compound; symmetry; method; formation energy [eV/atom]
TaNa2KO4; #13; r²SCAN; -2.45